{"compound": "silicon-I", "system": "substitutional Li dopant (LiSi)", "method": "r2SCAN with HSE06 band edges", "highest stable charge [e]": 1, "lowest stable charge [e]": -1}
{"compound": "Sn on Ga's site with added H near the interface of amorphous Al2O3 on amorphous InGaZnO4", "system": "0.6 Å into the amorphous InGaZnO4 from interface 1", "method": "HISS", "remark": "one site in one model; the glass itself may hold the carrier; includes a wider rearrangement of the stack; the same calculation in HSE06 missed its lab check", "transition level above valence band of amorphous InGaZnO4 (+2/0) [eV]": 3.33}
{"compound": "W5/Ti(0001)", "system": "most stable configuration found, no reaction with the surface", "method": "r2SCAN+rVV10", "remark": "this method missed its lab check; rests on an intact structure that is metastable against reacting with the surface; the slab's magnetism may be an artefact", "energy to split into adsorbed clusters of 3 and 2 atoms [eV]": 1.70}
{"compound": "reaction Ti(N(CH3)2)2(NH)* → Ti(N(CH3)2)(NH)* + N(CH3)2* on N/Ti-terminated TiN(100)", "method": "RPBE//rev-vdW-DF2", "activation barrier from the adsorbed reactant [eV]": 1.83}
{"compound": "bare W(110) slab", "system": "reaction Hf(NEtMe)4 → C12H31HfN4* + H* (by C-H scission; Hf(NEtMe)4 = tetrakis(ethylmethylamido)hafnium) at a full inhibitor layer of butylphosphonic acid (bound by BuPO3H2 → PC4H10O3* + ½ H2; 5.4 per nm²), less one molecule per cell,, supercell area of 1.48 nm²", "method": "r2SCAN+rVV10", "remark": "not checked against measurements; a higher saddle may lie on the way; an unconfirmed saddle; the reference layer relaxed to a lower form", "transition-state energy (relative to the separated reactants) [eV]": 1.80, "activation barrier (from the adsorbed state) [eV]": 2.51, "shift of the transition-state energy by the inhibitor (inhibited less uninhibited surface, each at its best site) [eV]": 5.21}
{"compound": "zinc blende ZnS", "space_group": "F-43m, cubic", "system": "vacancy-H pair (v_S–H_i), lowest-energy configuration for each charge state", "method": "HSE06", "remark": "not checked against measurements", "lowest principal value of the elastic dipole (positive if it expands the crystal) (charge +1, Fermi level at the valence band top) [eV]": -2.8, "middle principal value of the elastic dipole (positive if it expands the crystal) (charge +1, Fermi level at the valence band top) [eV]": 2.9, "highest principal value of the elastic dipole (positive if it expands the crystal) (charge +1, Fermi level at the valence band top) [eV]": 3.8}
{"compound": "a-InGaZnO4 (cooling rate 3 K/ps)", "system": "Ga atom (bonded to 5 O; to 4 O without the defect; 2.39 Å from the defect) at interstitial H (charge -1; as a hydroxyl; nearest metals Ga at 2.4 Å, In at 2.5 Å, In at 2.8 Å, In at 3.2 Å and Zn at 3.3 Å)", "method": "HSE06 on r2SCAN geometries", "remark": "such values missed their lab check; a learned potential made the glass; it may ionize in a larger cell; metals trap two of the electrons, and in HSE06 such forms are almost never as stable as charge +1; includes a lasting rearrangement of the glass", "quadrupole coupling C_Q of ⁷¹Ga [MHz]": -11.7}
{"compound": "the gas-phase dissociative electron attachment e⁻ + GeH2Me → GeHMe + H⁻", "method": "B2GP-PLYP-D3(BJ)//ωB97X-D3(BJ)", "remark": "not checked against measurements", "thermochemical threshold energy at 0 K [eV]": 1.83}
{"compound": "gaseous MoOF", "system": "name: fluorooxomolybdenum", "method": "binary-encounter-Bethe (BEB) theory on Hartree-Fock orbitals with an ωB97M-V threshold", "remark": "not checked against measurements; Hartree-Fock's electronic state may differ from DFT's", "total electron-impact ionization cross section at 10 eV [Å²]": 0.150, "total electron-impact ionization cross section at 12 eV [Å²]": 0.350, "total electron-impact ionization cross section at 15 eV [Å²]": 0.809, "total electron-impact ionization cross section at 20 eV [Å²]": 2.00, "total electron-impact ionization cross section at 30 eV [Å²]": 3.94, "total electron-impact ionization cross section at 50 eV [Å²]": 5.67}
{"compound": "elementary step CCHCHCHC* + * → CHCHCHC* + C* on Ru(0001)", "method": "rev-vdW-DF2", "C-C distance in the transition state (breaking bond) [Å]": 2.26, "magnitude of the transition state's imaginary frequency (rigid slab) [cm-1]": 199, "net Bader charge on the adsorbate in the transition state [e]": -1.18, "zero-point correction to the forward barrier [eV]": -0.08}
{"compound": "amorphous AlN with one added Sn atom", "system": "lowest-energy site per supercell, averaged over supercells", "method": "r2SCAN+rVV10 on r2SCAN geometries", "remark": "not checked against measurements; a learned potential made the glass", "transition level above valence band (+2/+1) [eV]": 1.03, "transition level above valence band (+1/0) [eV]": 1.41}
{"compound": "the gas-phase dissociation CH2Cl → CHCl + H", "method": "PBE0-D3(BJ)//ωB97X-D3(BJ)", "remark": "not checked against measurements; a ground state's spin is unsure", "bond dissociation energy at 0 K [eV]": 4.50}